Calculated properties

Pb5S4Se (I4/mmm)
functional: r2SCAN
orientationally averaged effective hole mass (harmonic average): 0.151 mₑ

Y2In2SeS5 (Cm)
functional: rVV10
orientationally averaged effective hole mass (harmonic average): 0.723 mₑ
arithmetic mean of the Voigt and Reuss shear moduli: 18.13 GPa
E_Hill: 47.20 GPa
highest zone-center phonon frequency of the computed cell: 340.9 1/cm
mixing enthalpy with respect to P3m1 YInSe3 and P3m1 YInS3: 18.04 meV/atom
Poisson's ratio νH in the Hill approximation: 0.302

Y2Ga2AlN5 (R-3m)
functional: PBEsol
orientationally averaged effective hole mass (harmonic average): 0.461 mₑ
arithmetic mean of the Voigt and Reuss shear moduli: 91.56 GPa
E_Hill: 237.7 GPa
second-order elastic constant C11: 348.8 GPa
second-order elastic constant C12: 137.2 GPa

RbKAuAs (Ama2)
functional: r²SCAN+D4
remark: doubtful
orientationally averaged effective hole mass (harmonic average): 1.792 mₑ

Be2ZnHgSe4 (I-4)
functional: PBEsol
orientationally averaged effective hole mass (harmonic average): 0.284 mₑ
arithmetic mean of the Voigt and Reuss shear moduli: 33.27 GPa
E_Hill: 85.77 GPa
second-order elastic constant C11: 100.7 GPa
second-order elastic constant C12: 54.61 GPa

CdTiTeO6 (P312)
functional: mTASK
remark: doubtful
orientationally averaged effective hole mass (harmonic average): 1.728 mₑ

NaKAuAs (Ama2)
functional: r²SCAN+SOC
orientationally averaged effective hole mass (harmonic average): 0.716 mₑ

LaAlWO6 (P312)
functional: AM05
remark: doubtful
orientationally averaged effective hole mass (harmonic average): 1.586 mₑ

Mg3Hf2TiIr3Al3 (Imm2)
functional: r2SCAN
remark: doubtful
orientationally averaged effective hole mass (harmonic average): 0.681 mₑ

In4AlP5 (I-4)
functional: r2SCAN
orientationally averaged effective hole mass (harmonic average): 0.224 mₑ

Sr2GaNbO6 (I4/m)
functional: r2SCAN
remark: doubtful
orientationally averaged effective hole mass (harmonic average): 1.451 mₑ

CsMg3ZnPAs2 (Pmm2)
functional: LAK
orientationally averaged effective hole mass (harmonic average): 0.504 mₑ

Mg4Se7O (R3)
functional: PBEsol
orientationally averaged effective hole mass (harmonic average): 0.653 mₑ
arithmetic mean of the Voigt and Reuss shear moduli: 18.69 GPa
E_Hill: 50.34 GPa
highest zone-center phonon frequency of the computed cell: 487.7 1/cm
mixing enthalpy with respect to Pa-3 MgO2 and Pa-3 MgSe2: 38.25 meV/atom
Poisson's ratio νH in the Hill approximation: 0.347

SrCuBiSe3 (P21/m)
functional: PBEsol
remark: doubtful
orientationally averaged effective hole mass (harmonic average): 1.155 mₑ

Na2LiAu3C6 (R32)
functional: r2SCAN
orientationally averaged effective hole mass (harmonic average): 0.852 mₑ
highest zone-center phonon frequency of the computed cell: 2027 1/cm

RbY2TlSe4 (P-6m2)
functional: PBEsol
orientationally averaged effective hole mass (harmonic average): 0.598 mₑ
arithmetic mean of the Voigt and Reuss shear moduli: 23.89 GPa
E_Hill: 60.15 GPa
second-order elastic constant C11: 71.98 GPa
second-order elastic constant C12: 25.79 GPa

CaAgTeI (R-3m)
functional: r²SCAN+D3(BJ)
orientationally averaged effective hole mass (harmonic average): 0.567 mₑ

Fr2PI4Br (I4mm)
functional: r²SCAN+D3(BJ)-ATM
orientationally averaged effective hole mass (harmonic average): 1.287 mₑ
mixing enthalpy with respect to I4mm Fr2PBr5 and I4mm Fr2PI5: 2.532 meV/atom

Rb2Ga2SeTe3 (C2)
functional: r²SCAN+D3(BJ)+SOC
orientationally averaged effective hole mass (harmonic average): 0.611 mₑ

CsPH2 (Imm2)
functional: LDA
orientationally averaged effective hole mass (harmonic average): 0.612 mₑ

Bi4TeSO12 (C222)
functional: PBEsol+D3
remark: doubtful
orientationally averaged effective hole mass (harmonic average): 1.698 mₑ

Ca3ZnO4 (Pm-3m)
functional: PBEsol
remark: doubtful
orientationally averaged effective hole mass (harmonic average): 1.056 mₑ

Cs2KAlH6 (Fm-3m)
functional: MS2
orientationally averaged effective hole mass (harmonic average): 7.616 mₑ

CaTlSbBr2F4 (C2)
functional: TASK
remark: doubtful
orientationally averaged effective hole mass (harmonic average): 1.194 mₑ

ZnSiN2 (I-42d)
functional: BEEF-vdW
orientationally averaged effective hole mass (harmonic average): 1.213 mₑ
arithmetic mean of the Voigt and Reuss shear moduli: 119.3 GPa
E_Hill: 296.8 GPa
second-order elastic constant C11: 300.4 GPa
second-order elastic constant C12: 127.2 GPa

Cd4ZnS5 (R3m)
functional: r2SCAN
orientationally averaged effective hole mass (harmonic average): 0.389 mₑ

Sr2TiO3F2 (P4/nmm)
functional: PBEsol
orientationally averaged effective hole mass (harmonic average): 1.463 mₑ
arithmetic mean of the Voigt and Reuss shear moduli: 41.75 GPa
E_Hill: 109.6 GPa
second-order elastic constant C11: 174.4 GPa
second-order elastic constant C12: 69.71 GPa

ZrPt2S6 (C2/m)
functional: r2SCAN
orientationally averaged effective hole mass (harmonic average): 1.448 mₑ

V2MoWO10 (P-4)
functional: HISS
remark: not the ground state; doubtful
orientationally averaged effective hole mass (harmonic average): 3.984 mₑ

Mg2Mn2SeTe3 (P-4m2)
functional: r²SCAN+rVV10
remark: not the ground state
orientationally averaged effective hole mass (harmonic average): 0.622 mₑ
maximum spin magnetic moment on a single atom: 4.528 μB

FrAuS (Cmcm)
functional: PBEsol
remark: doubtful
orientationally averaged effective hole mass (harmonic average): 0.265 mₑ

La2OTeS (Ima2)
functional: r2SCAN
orientationally averaged effective hole mass (harmonic average): 0.557 mₑ
highest zone-center phonon frequency of the computed cell: 438.5 1/cm
mixing enthalpy with respect to Ibam La2OS2 and Ibam La2OTe2: 59.54 meV/atom